DFT results

PdV2 (space group Fmmm, No. 69), wavelength: 633, thickness: 10
functional: PBEsol
mean absorption cross section per unit volume of a small sphere in water at wavelengths from 700 to 1350 nm: 3.4 μm² per μm³
avg. imaginary dielectric constant from band-to-band transitions (800–2500 nm): 54.9

CdCl2 (space group R-3m, No. 166)
functional: r²SCAN+D4
ε(0): 6

W3Y2Rb2O13 (space group C2/c, No. 15)
functional: r2SCAN
remark: without LO-TO splitting
highest-frequency Γ mode without LO–TO splitting: 978 1/cm

ZrHfNaN3 (space group C2/m, No. 12)
functional: HSE06
calculated E_g^dir: 1.86 eV

HfAs (space group P63/mmc, No. 194)
functional: phonons alone in PBEsol, at 300 K
electron mean free path at 300 K: 4.6 nm

SnPBr (space group P3m1, No. 156)
functional: HSE06
calculated E_g^dir: 2.29 eV

ZnBa2TeO6 (space group R-3m, No. 166)
functional: r²SCAN+rVV10
density ρ: 6.72 g cm⁻³
energy above the convex hull of competing phases: 8 meV/atom
atomization energy per atom: 4.86 eV atom⁻¹

BrCl (space group Cmcm, No. 63)
functional: r²SCAN+rVV10
net magnetization: 0.0 Bohr magnetons per atom

Cu2MgCa2 (space group Immm, No. 71)
functional: BEEF-vdW
average volume per atom: 24 A^3/atom

SnSbSF3 (space group P1, No. 1)
functional: r2SCAN
formation energy: -1.8 eV atom⁻¹

Ba2Ni2S (space group R-3m)
functional: r²SCAN+rVV10
calculated band gap E_g: 0.0 eV

ordered K0.5Na0.5TmPb2 (space group P4/mmm, No. 123)
functional: PBEsol, fully quasi-harmonic
PBEsol orientation-averaged coefficient of linear thermal expansion α at 300 K in the full quasiharmonic approximation: 29.1 ppm/°C

BaNaTeF (space group P4/nmm, No. 129)
functional: r2SCAN
formation energy: -2.5 eV atom⁻¹

BeTiC (space group P63/mmc, No. 194)
functional: r2SCAN
formation energy: -0.6 eV atom⁻¹

La2IBr (space group P-6m2)
functional: r²SCAN+rVV10
formation energy: -1.4 eV atom⁻¹

Ga2PbS4 (space group I4, No. 79)
functional: r2SCAN
ion-clamped dielectric constant (r²SCAN): 6.92